{"formula": "RuAgBi₂O₆", "sg": "R3", "xc": "GGA-PBEsol", "K_0 [GPa]": 77}
{"formula": "InAl₂PBi₂", "sg": "P3m1", "xc": "GGA-PBEsol", "K_0 [GPa]": 48}
{"formula": "In₆GaP₇", "sg": "R3m", "xc": "GGA-PBEsol", "K_0 [GPa]": 68}
{"formula": "Co₃Ag₂Cu₃", "sg": "P3m1", "xc": "EAM (force field)", "K_0 [GPa]": 127}
{"formula": "Cd₃BeN₂O", "sg": "P4/mmm", "xc": "SevenNet-0 (machine-learned potential)", "K_0 [GPa]": 118}
{"formula": "LaYC₄", "sg": "Cmmm", "xc": "r²SCAN", "K_0 [GPa]": 106}
{"formula": "Zr₄TeSe₃", "sg": "I4mm", "xc": "SevenNet-l3i5 (machine-learned potential)", "K_0 [GPa]": 35}
{"formula": "BaSr₂Zn₃O₆", "sg": "C2", "xc": "HSE", "K_0 [GPa]": 96}
{"formula": "AgHg₂BS₄", "sg": "I4̄", "xc": "GGA-PBEsol", "K_0 [GPa]": 76}
{"formula": "ZnAt2", "sg": "P-3m1", "xc": "rVV10", "K_0 [GPa]": 22}
{"formula": "Y₃Sc₂Al₂N₇", "sg": "R3̄m", "xc": "GGA-PBEsol", "K_0 [GPa]": 196}
{"formula": "BaCaPbBi", "sg": "Pmmm", "xc": "GGA-PBEsol", "K_0 [GPa]": 34}
{"formula": "ScTiCu₄GeAl", "sg": "P4/mmm", "xc": "GGA-PBEsol", "K_0 [GPa]": 133}
{"formula": "WCoAl₅", "sg": "P4/mmm", "xc": "PET-OMat-S (machine-learned potential)", "K_0 [GPa]": 136}
{"formula": "LiMg₃Ge₈", "sg": "R3̄m", "xc": "GGA-PBEsol", "K_0 [GPa]": 54}
{"formula": "Ti4AuAg", "sg": "Cmmm", "xc": "EAM (force field)", "remark": "doubtful: it relaxed to a cell whose proportions differ from the given one's by over 8%", "K_0 [GPa]": 104}
{"formula": "LaY₃Se₈", "sg": "Cm", "xc": "PET-OMAD-S+D3(BJ) (machine-learned potential)", "K_0 [GPa]": 59}
{"formula": "Sc₂CuGa₃", "sg": "P3m1", "xc": "MACE-MPA-0 (machine-learned potential)", "K_0 [GPa]": 79}
{"formula": "YNi₂GeAs", "sg": "I4mm", "xc": "HSE", "K_0 [GPa]": 131}
{"formula": "Sn₇Ge₃Pb₂", "sg": "P3m1", "xc": "PET-MAD-S 1.6 (machine-learned potential)", "K_0 [GPa]": 43}
{"formula": "Sr₂Cu₂SiGe", "sg": "P6̄m2", "xc": "r²SCAN", "K_0 [GPa]": 61}
{"formula": "SnMoO₄", "sg": "I4₁md", "xc": "MACE-MPA-0 (machine-learned potential)", "remark": "not the ground state", "K_0 [GPa]": 204}
{"formula": "CoNiB₂", "sg": "Amm2", "xc": "HSE", "K_0 [GPa]": 309}
{"formula": "Ta₂VFeCo₂", "sg": "C2/m", "xc": "GGA-PBEsol", "K_0 [GPa]": 262}
{"formula": "TiNbPtAl₅", "sg": "Pmm2", "xc": "PET-OMat-S (machine-learned potential)", "K_0 [GPa]": 125}
{"formula": "Ta₂PtPd", "sg": "Cmmm", "xc": "PET-OMat-S (machine-learned potential)", "K_0 [GPa]": 219}
{"formula": "MgZr₂Si", "sg": "P4/mmm", "xc": "GGA-PBEsol", "K_0 [GPa]": 103}
{"formula": "LuScSi₂O₇", "sg": "C2", "xc": "MACE-MPA-0 (machine-learned potential)", "K_0 [GPa]": 153}
{"formula": "Al₄BP₅", "sg": "R3m", "xc": "PET-OMAD-S (machine-learned potential)", "K_0 [GPa]": 90}
{"formula": "Sr2CaS3", "sg": "P-3m1", "xc": "PET-OMAD-S (machine-learned potential)", "K_0 [GPa]": 55}
{"formula": "LaTi₂CoIr", "sg": "Cmcm", "xc": "GGA-PBEsol", "K_0 [GPa]": 131}
{"formula": "ZrIrPtNi", "sg": "Pmmm", "xc": "MACE-MPA-0 (machine-learned potential)", "K_0 [GPa]": 225}